First-principles data

The reaction N-H* + W(NtBu)2(NMe2)2 → N-W(NtBu)2(NMe2)* + HNMe2 (first ligand exchange) on β-Si3N4(0001), surface coverage 6.0 NH2 nm⁻² and 6.0 NH nm⁻² (1.50 nm² cell) was studied in r2SCAN+rVV10, where its H-N distance at the transition state (a bond that the reaction forms) equals 1.26 Å, its W-N distance at the transition state (a bond that the reaction forms) equals 2.29 Å, its N-H distance at the transition state (a bond that the reaction breaks) equals 1.34 Å, its W-N distance at the transition state (a bond that the reaction breaks) equals 2.20 Å and its lower bound on the transition state's imaginary frequency equals 1252 cm-1.
the reaction HCOOH* → HCOO* + H* on Mo(110) precovered with 7.1 F per nm² (1.12 nm² cell) was studied in RPBE//rev-vdW-DF2 (remark: the layer rearranges into a higher form than its reference, and a lower one may exist; further bonds break past the saddle), where its activation barrier from the adsorbed reactant equals 0.79 eV, its reverse activation barrier from the separately adsorbed products equals 1.53 eV and its energy of the transition state less that on the clean surface, both relative to the gas equals 0.86 eV.
O_i near the interfaces of HfO2 with a SiO2 interlayer on Si(001) (1.1 Å into the amorphous SiO2 from interface 1, the upper (001) face of Si against SiO2, bonded to 2 Si at charge 0, bonded to 2 Si at charge -2) was studied in HSE06 (remark: one site in one model; the defect moves or rebonds away from this site; not converged with the cell's size; its depth differs with its charge; this method missed its lab check), where its transition level above valence band of Si (0/-2) equals 1.02 eV, its transition level below conduction band of Si (0/-2) equals 0.11 eV, its transition level above valence band of amorphous SiO2 (0/-2) equals 4.89 eV, its transition level below conduction band of amorphous SiO2 (0/-2) equals 2.58 eV, its transition level above valence band of amorphous HfO2 (0/-2) equals 4.22 eV and its transition level below conduction band of amorphous HfO2 (0/-2) equals 1.34 eV.
V_N near the Si3N4/Si(111) interface (2.9 Å into the amorphous Si3N4 from interface 2, at a site bonded to 3 Si) was studied in HSE06 (remark: one site in one model; shallow levels aren't counted; includes a wider rearrangement of the stack), where its stable charge with the Fermi level at the VBM of Si equals 1 e and its stable charge with the Fermi level at the CBM of Si equals -1 e.
Within r2SCAN ΔSCF on r2SCAN+rVV10 geometries, a surface Ru atom (bonded to 6 Al and 4 Ru, and to 2 C and Co of the adsorbate; 0.3 Å above the adsorbate-free surface's top heavy atom; one of 2 alike) beside intact adsorbed CoCp2 on RuAl(110) (clean surface) (coverage 1.00 per nm²) (remark: its lab check passed, but had no case like this; partly dissociated, with a bond stretched by over 18%; its calibration, in a metal, may not carry over; at best metastable, as a reacted form is lower) is found to have a core-level Ru 3d5/2 binding energy (from the Fermi level, calibrated to one measured line) of 279.11 eV.
A Ru atom (bonded to 4 O, and to Ru of the surface) of intact adsorbed RuO4 on clean Ru(0001) (coverage 0.99 per nm²) was studied in r2SCAN+rVV10 (remark: partly dissociated, with a bond stretched by over 18%; at best metastable, as a reacted form is lower), where its shortest bond length Ru-O equals 1.67 Å, its longest bond length Ru-O equals 2.13 Å, its bond length Ru-Ru (to the surface) equals 2.41 Å and its height above the adsorbate-free surface's top heavy atom equals 2.1 Å.
The reaction O-H* + Hf(NMe2)4 → O-Hf(NMe2)3* + HNMe2 (Hf(NMe2)4 = tetrakis(dimethylamido)hafnium) at a full inhibitor layer of benzenethiol (bound by PhSH + OH* → C6H5S* + H2O; 4.2 per nm²), less one molecule per cell, on amorphous HfO2 with 6.7 OH per 100 Å² of surface (1.19 nm² cell) was studied in ωB97M-V//r2SCAN+rVV10 (remark: not checked against measurements; a surface atom is drawn up, over an unknown barrier; one patch of a glass that a learned potential made), where its reaction energy (from the separated reactants to the adsorbed products) equals -0.82 eV.
A Re dopant on a Si site in alpha-quartz silica (P3221) (charge -1, spin 2, about C2 symmetry, nucleus: Re with 4 O at 1.95 to 1.98 Å, part of the defect and with the most spin) was studied in PBEsol on HSE06 geometries (remark: transition-metal guests' couplings missed their lab check; the ground state is unsure; the orbital term is left out, and may be large), where its isotropic ¹⁸⁷Re hyperfine coupling a equals 1045 MHz and its axial ¹⁸⁷Re hyperfine coupling b (A∥ = a + 2b) equals -11.3 MHz.